Calculated properties

PBEsol gives Si: the Si(001) surface with 1 C and 2 H added, and 2 Si removed, structure b42968 an energy relative to the starting structure of 0.14 eV.
DFT (r2SCAN) gives HfO2: polar orthorhombic HfO2 with 1 Al added, and 1 Hf and 2 O removed, in charge state +1, structure f793d2 an energy relative to the starting structure of -0.25 eV.